Calculated properties

Q: What does r2SCAN give for sodium substituting for hafnium in monoclinic hafnium(IV) oxide (charge -3) (remark: such values missed their lab check, which had only other elements; the frozen core may make Hf's shifts 10 to 20% too large)?
A: The initial-state Hf 4f BE shift vs. pristine bulk (one atom, 3.2 Å from defect center) is -0.90 eV, the initial-state Hf 4f BE shift vs. pristine bulk (one atom, 3.3 Å from defect center) is -0.65 eV, the Hf 4f BE(defective) − BE(pristine), initial state only, 2-atom mean for the lower-valued of 2 kinds of site at 3.4 Å from the defect centre is -0.80 eV, the average initial-state Hf 4f core-level shift (CLS, binding-energy scale) from pristine bulk for 2 atoms in the shell 3.4 Å from the defect center, higher in value of the shell's 2 environments is -0.66 eV and the initial-state Hf 4f BE shift vs. pristine bulk (one atom, 3.5 Å from defect center) is -0.66 eV.

Q: What does r2SCAN give for a native oxygen interstitial in hafnium zirconate (HfZrO4) (Pc) (polar orthorhombic phase, Hf and Zr in alternate (001) planes, charge 0, on the O site with 2 Zr at 2.04 to 2.16 Å and 1 Hf at 2.13 Å) (remark: such values missed their lab check, which had only other elements)?
A: The initial-state Hf 4f BE shift vs. pristine bulk (one atom, 2.1 Å from defect center) is -0.11 eV, the initial-state Zr 3d BE shift vs. pristine bulk (one atom, 2.2 Å from defect center) is -0.03 eV, the initial-state Hf 4f BE shift vs. pristine bulk (one atom, 2.7 Å from defect center) is 0.15 eV, the initial-state Zr 3d BE shift vs. pristine bulk (one atom, 2.8 Å from defect center) is -0.03 eV, the initial-state Hf 4f BE shift vs. pristine bulk (one atom, 3.5 Å from defect center) is 0.09 eV and the initial-state Zr 3d BE shift vs. pristine bulk (one atom, 4.5 Å from defect center) is -0.13 eV.

Q: What does r2SCAN give for aluminum substituting for silicon in zircon-type hafnium(IV) silicate (charge -1) (remark: such values missed their lab check, which had only other elements; the frozen core may make Hf's shifts 10 to 20% too large)?
A: The Hf 4f ΔBE (initial state, defective minus perfect crystal, 2-atom average at 3.0 Å from the defect center) is -0.52 eV and the Hf 4f ΔBE (initial state, defective minus perfect crystal, 2-atom average at 3.6 Å from the defect center) is -0.49 eV.